{"compound": "Nb2AuC", "space_group": "R-3m", "method": "SOGGA", "density of states within about 0.2 eV of the Fermi energy [states/eV per atom]": 0.483, "mean Fermi velocity ⟨v_F⟩ [10⁵ m/s]": 4.976}